DFT results

A sheet of NbS2 (+3% uniaxial strain in its plane, at right angles to a shortest lattice vector, other dimensions held) was studied in DFT-PBE, where its density of electronic states g(E) within roughly 0.2 eV on either side of the Fermi level equals 0.924 states/eV per atom, its elastic strain energy equals 8.292 meV/atom and its uniaxial stress as force per unit width (positive for tension) equals 2.896 N/m.
TaWS4 (P-6m2) (+1% biaxial strain in the (0001) plane) was studied in PBE+D3(BJ), where its density of electronic states g(E) within roughly 0.2 eV on either side of the Fermi level equals 0.390 states/eV per atom.
Within revTPSS, trigonal RuNi (P3m1, trigonal) is found to have a density of electronic states g(E) within roughly 0.2 eV on either side of the Fermi level of 1.452 states/eV per atom, a spin polarisation near the Fermi level of -10.83 % and a highest spin magnetic moment among all atomic sites of 0.441 Bohr magnetons.
Within DFT (r2SCAN), trigonal CdSiCS (P3m1, trigonal) is found to have a density of electronic states g(E) within roughly 0.2 eV on either side of the Fermi level of 0.391 states/eV per atom and a mean Fermi speed of 2.909 10⁵ m/s.
A sheet of NbWSe4 (+0.5% biaxial strain in its plane) was studied in vdW-DF, where its density of electronic states g(E) within roughly 0.2 eV on either side of the Fermi level equals 0.548 states/eV per atom.
orthorhombic ordered Sn₀.₅Ge₀.₅Se₂ (Cmmm, orthorhombic) was studied in DFT-PBE, where its density of electronic states g(E) within roughly 0.2 eV on either side of the Fermi level equals 0.447 states/eV per atom.
tetragonal LiZnSb (P4/nmm, tetragonal) (+1.5% biaxial strain parallel to (100)) was studied in DFT (r2SCAN) (remark: doubtful), where its density of electronic states g(E) within roughly 0.2 eV on either side of the Fermi level equals 0.046 states/eV per atom.
monoclinic Ge₂In₂STe₄ (Cm, monoclinic) (8 GPa) was studied in r2SCAN+rVV10, where its density of electronic states g(E) within roughly 0.2 eV on either side of the Fermi level equals 0.266 states/eV per atom.
Within PW91, cubic LiAg (Pm-3m, cubic) (at the lattice parameters of LiIn) is found to have a density of electronic states g(E) within roughly 0.2 eV on either side of the Fermi level of 0.306 states/eV per atom.
Within r2SCAN+rVV10, tetragonal BaHfFe₂Si₂ (P4mm, tetragonal) (+0.8% biaxial strain parallel to (100)) is found to have a density of electronic states g(E) within roughly 0.2 eV on either side of the Fermi level of 0.676 states/eV per atom.
Within DFT-PBEsol, monoclinic ordered Ba₀.₅Ca₀.₅Si₂ (P2/m, monoclinic) (+2% [010] uniaxial strain) is found to have a density of electronic states g(E) within roughly 0.2 eV on either side of the Fermi level of 0.213 states/eV per atom.
Within rev-vdW-DF2, 1T-PtSe2 (P-3m1) is found to have a density of electronic states g(E) within roughly 0.2 eV on either side of the Fermi level of 0.249 states/eV per atom.
Within revPBE, RuB4 (Pnnm) (at 6 GPa) is found to have a density of electronic states g(E) within roughly 0.2 eV on either side of the Fermi level of 0.242 states/eV per atom.
Within DFT (r2SCAN), ZrNiGe2Si2 (C2) is found to have a density of electronic states g(E) within roughly 0.2 eV on either side of the Fermi level of 0.475 states/eV per atom.
cubic Mg₃Ni₃As₄ (P-43m, cubic) was studied in AM05 (remark: doubtful), where its density of electronic states g(E) within roughly 0.2 eV on either side of the Fermi level equals 0.515 states/eV per atom.
A sheet of FeS was studied in DFT-PBEsol, where its density of electronic states g(E) within roughly 0.2 eV on either side of the Fermi level equals 0.503 states/eV per atom.
A two-dimensional (2D) nanosheet of VNbS₄ was studied in DFT-PBE, where its density of electronic states g(E) within roughly 0.2 eV on either side of the Fermi level equals 0.449 states/eV per atom, its spin polarisation near the Fermi level equals -28.54 % and its highest spin magnetic moment among all atomic sites equals 1.033 Bohr magnetons.
rock-salt TiC (Fm-3m) was studied in DFT-PBE, where its density of electronic states g(E) within roughly 0.2 eV on either side of the Fermi level equals 0.150 states/eV per atom and its mean Fermi speed equals 5.708 10⁵ m/s.
Within DFT-PBEsol, B2 NiAl (+1.5% biaxial strain parallel to (111)) is found to have a density of electronic states g(E) within roughly 0.2 eV on either side of the Fermi level of 0.422 states/eV per atom, a mean Fermi speed of 6.961 10⁵ m/s, an elastic strain energy of 5.997 meV/atom and a mean in-plane stress (negative in compression) of 5.711 GPa.
Within DFT-PBE, orthorhombic MnFePtPd (Pmmm, orthorhombic) (remark: not the ground state) is found to have a density of electronic states g(E) within roughly 0.2 eV on either side of the Fermi level of 1.040 states/eV per atom, a mean Fermi speed of 3.083 10⁵ m/s, a spin polarisation near the Fermi level of -57.21 % and a highest spin magnetic moment among all atomic sites of 3.571 Bohr magnetons.
Within PW91, rhombohedral VWCN (R3m, rhombohedral) (-1% [0001] uniaxial strain) is found to have a density of electronic states g(E) within roughly 0.2 eV on either side of the Fermi level of 0.474 states/eV per atom, a mean Fermi speed of 4.261 10⁵ m/s, an elastic strain energy of 1.032 meV/atom and a longitudinal stress in uniaxial tension (+) or compression (−) of -3.291 GPa.
HfZr3N4 (R-3m) (-2.25% uniaxial strain along [0001], other dimensions held) was studied in DFT-PBEsol, where its density of electronic states g(E) within roughly 0.2 eV on either side of the Fermi level equals 0.294 states/eV per atom and its longitudinal stress in uniaxial tension (+) or compression (−) equals -10.47 GPa.
monoclinic Ga₄N₂PAs (Pm, monoclinic) was studied in DFT-PBEsol, where its density of electronic states g(E) within roughly 0.2 eV on either side of the Fermi level equals 0.112 states/eV per atom.
Within WC, B2 VRu (Pm-3m, cubic) (+1% biaxial strain parallel to (001)) is found to have a density of electronic states g(E) within roughly 0.2 eV on either side of the Fermi level of 1.512 states/eV per atom and a mean Fermi speed of 3.164 10⁵ m/s.